r²SCAN predicts that CaPt (space group Pm-3m, No. 221) has an energy of formation of -0.93 eV per atom.
GGA-PBEsol predicts that Ti4Zn2O (space group C2/m, No. 12) has an energy of formation of -0.93 eV per atom.
r²SCAN predicts that Ru2FeSn (space group Fm-3m) has an energy of formation of -0.10 eV per atom.
HSE gives Ag2ZnSiTe2S2 (space group C2, No. 5) an energy of formation of -0.41 eV per atom.
r²SCAN+rVV10 predicts that CaGeSe2 (space group Pm, No. 6) has an energy of formation of -1.25 eV per atom.
r²SCAN gives MgIr2 (space group P63/mmc) an energy of formation of -0.32 eV per atom.
r²SCAN gives SrLaMgTaO6 (space group Pc) an energy of formation of -3.40 eV per atom.
HSE gives LiLaSe2 (space group R-3m, No. 166) an energy of formation of -1.92 eV per atom.
r²SCAN predicts that Dy2Fe3Ni (space group R-3m) has an energy of formation of -0.10 eV per atom.
HSEsol gives CdSnTeO6 (space group P312, No. 149) an energy of formation of -1.34 eV per atom.
r²SCAN+rVV10 gives α-NaSbS2 an energy of formation of -0.81 eV per atom.
r²SCAN predicts that ordered Sn0.875Ge0.125O2 (space group Immm, No. 71) has an energy of formation of -1.84 eV per atom.